Within DFT (PBEsol), the solute element Zn at the (111)-oriented free surface of Cu (space group Fm-3m) (unreconstructed, with the B step (close-packed, with a triangular microfacet), on the vicinal (332) surface with terraces 11.7 Å wide, one Zn per 7.6 Å of step, with Zn as an adatom on the terrace, in an hcp hollow) (remark: converged only to about 0.04 eV) is found to have a change in the work function from the clean surface's of -0.35 eV. The solute element Ag at the (111)-oriented free surface of Co (space group Fm-3m) (unreconstructed, with the B step (close-packed, with a triangular microfacet), on the vicinal (332) surface with terraces 11.3 Å wide, one Ag per 7.3 Å of step, with Ag attached to the step as an adatom) was studied in DFT (PBEsol) (remark: converged only to about 0.04 eV), where its change in the work function from the clean surface's equals -0.19 eV.